Simulation summary

1. BeHg3TeS3 in R3m, -2.4% [1-100] uniaxial strain: MACE-MPA-0 (machine-learned potential) energy relative to the unstrained cell 2.032 meV/atom, uniaxial stress, positive in tension -1.028 GPa
2. AgAuAlAsS4 in P1: PBEsol+D3 (remark: doubtful: it includes the strain energy of another functional's geometry) formation energy -0.37 eV per atom
3. TiTaCoAl5 in P4/mmm, in the unit cell of TiTaNbAl5: GGA-PBEsol net magnetic moment 0.29 μB per atom
4. La2Zn3NiAl2 in P3m1: r²SCAN formation energy -0.42 eV per atom
5. CaBeZn2O4 in I-42m: HSE volume 11.0 Å³ per atom
6. BaScLiSSe2 in Cmcm, biaxially strained by -1% in the (100) plane: HSE volume 23.0 Å³ per atom
7. BaAlSb2O8 in P-3m1: r²SCAN density 4.496 g/cm³, mean distance to the nearest neighbour 1.945 Å, lattice constant a 5.646 Å, lattice constant c 7.168 Å, mean distance from the Sb site to its 4 nearest neighbours 1.865 Å
8. Mg2Hg3Te5 in I-4m2: r²SCAN0 theoretical smallest direct gap 1.788 eV